First-principles data

Formula; Symmetry; System; Method; Remark; Surface energy [J/m²]
SrCuGa2Al; I-4m2; (100) surface, 8.4 Å film; MACE-MPA-0 (machine-learned potential); -; 0.9
NbRuP (niobium ruthenium phosphide); Pnma; (010)-oriented surface, 3.7 Å thick layer; WC; doubtful: it includes the strain energy of another functional's geometry; 2.7
intermetallic Mg2TiAu3(101); P4/mmm; 12.0 Å thick layer; HSE06 hybrid DFT; doubtful: it includes the strain energy of another functional's geometry; 1.3
intermetallic Y4AgZn(101); P4/mmm; 10.2 Å thick layer; HSE06 hybrid DFT; doubtful: it includes the strain energy of another functional's geometry; 1.3
KNCO; R3m; (11-20) surface, 10.4 Å film; HSE06 hybrid DFT; -; 0.2
intermetallic PtPd5(100); C2/m; 4.5 Å thick layer; MACE-MPA-0 (machine-learned potential); -; 1.4
LaYGeSe(11-20); R3m; 8.4 Å thick layer; DFT (PBEsol); -; 1.2
Bi2O2Se; C2/c; (100) surface, 4.1 Å film; HISS+SOC; doubtful: it includes the strain energy of another functional's geometry; 0.1
V5CoPt4; P4/mmm; (110) surface, 7.5 Å film; vdW-DF3-opt2; doubtful: it includes the strain energy of another functional's geometry; 3.0
Ti3Pd3Ge2Si; P-62m; (10-10) surface, 17.0 Å film; r²SCAN+D3(BJ)+SOC; doubtful: it includes the strain energy of another functional's geometry; 2.5
Zr2PtSi2 (zirconium platinum silicide); P4/mbm; (100)-oriented surface, 9.5 Å thick layer; HSE06 hybrid DFT; doubtful: it includes the strain energy of another functional's geometry; 2.1
TiV2Si6 (titanium vanadium silicide); C222; (001)-oriented surface, 6.4 Å thick layer; SevenNet-l3i5 (machine-learned potential); -; 2.1
BaMgS2 (barium magnesium sulfide); Pmmn; (001)-oriented surface, 9.4 Å thick layer; r2SCAN meta-GGA; -; 0.4
Y2Pd6B; R-3m; (0001) surface, 9.3 Å film; DFT-LDA; -; 1.6
AgInTe2 (silver indium telluride); Pna2_1; (010)-oriented surface, 4.5 Å thick layer; r2SCAN meta-GGA; -; 0.3
Ti5Te4 (titanium telluride); I4/m; (110)-oriented surface, 7.1 Å thick layer; r2SCAN meta-GGA; -; 0.4
intermetallic Ru4CoAl5(101); P4/mmm; 11.6 Å thick layer; r2SCAN meta-GGA; -; 2.8
PrAlO3; R-3c; (11-20) surface, 5.3 Å film; DFT (PBEsol); -; 1.3
intermetallic CaPtAl(100); P4/nmm; 10.5 Å thick layer; rev-vdW-DF2; doubtful: it includes the strain energy of another functional's geometry; 1.2
CaPtP; P-6m2; (11-20) surface, 10.0 Å film; r2SCAN meta-GGA; -; 1.2
MgCd2STe2(010); Imm2; 6.6 Å thick layer; PET-OMat-S+D3(BJ) (machine-learned potential); -; 0.4
intermetallic La3Pt2CuIn3(10-10); P-62m; 13.3 Å thick layer; r²SCAN+SOC; doubtful: it includes the strain energy of another functional's geometry; 1.2
PbAl2TiO6 (lead aluminum titanium oxide); C2/c; (001)-oriented surface, 11.1 Å thick layer; vdW-DF-C09; doubtful: it includes the strain energy of another functional's geometry; 1.2
Al2SiSe(110); I-42d; 6.0 Å thick layer; MS-PBEl; doubtful: it includes the strain energy of another functional's geometry; 0.8
SrPdP (strontium palladium phosphide); P-6m2; (11-20)-oriented surface, 8.2 Å thick layer; DFT (PBEsol); -; 1.2
Cu2HfSe2Te(110); C2/m; 7.7 Å thick layer; HSE06 hybrid DFT; -; 0.5
intermetallic Fe3PtNi3(100); I4mm; 5.1 Å thick layer; HSE06 hybrid DFT; doubtful: it includes the strain energy of another functional's geometry; 1.9
KVSe2 (potassium vanadium selenide); P6_3/mmc; (11-20)-oriented surface, 8.7 Å thick layer; MACE-MPA-0+D3(BJ) (machine-learned potential); doubtful: the cells may differ in a second way, such as a distortion that only some of them made, so their differences needn't come from the stated change; 0.7
MgTl2SiTe4(100); I-42m; 4.2 Å thick layer; r²SCAN+SOC; doubtful: it includes the strain energy of another functional's geometry; 0.2
intermetallic VPd2(100); Immm; 12.1 Å thick layer; HSE06 hybrid DFT; doubtful: it includes the strain energy of another functional's geometry; 1.9
LaTaGe (lanthanum tantalum germanide); P4/nmm; (100)-oriented surface, 6.1 Å thick layer; HSE06 hybrid DFT; doubtful: it includes the strain energy of another functional's geometry; 1.7
InGaSe3 (indium gallium selenide); Cc; (010)-oriented surface, 17.9 Å thick layer; DFT (PBEsol); -; 0.3